Simulation summary

Task: estimate the r²SCAN result for In2Ba3As2P2 (Cm) (+1.5% (001) biaxial strain, out-of-plane dimension fixed).
Answer: energy difference ΔE with respect to the unstrained lattice 3.162 meV atom⁻¹ and average in-plane stress (σxx + σyy)/2 (tensile > 0) 1.152 GPa

Task: estimate the PBEsol result for BaSeP2O8 (C2/m) (-4.5% (001) biaxial strain).
Answer: energy difference ΔE with respect to the unstrained lattice 27.00 meV atom⁻¹ and average in-plane stress (σxx + σyy)/2 (tensile > 0) -7.137 GPa

Q: What does EAM (force field) give for Ti3Pd5 (P4/mmm) (-2.4% uniaxial strain along [100])?
A: The energy difference ΔE with respect to the unstrained lattice is 0.244 meV atom⁻¹ and the uniaxial stress σ (positive in tension) is -0.160 GPa.

Q: What does SevenNet-l3i5 (machine-learned potential) give for Sn3Ag3Y3SrBa2 (Imm2) (+1% (100) biaxial strain)?
A: The energy difference ΔE with respect to the unstrained lattice is 0.520 meV atom⁻¹ and the average in-plane stress (σxx + σyy)/2 (tensile > 0) is 0.279 GPa.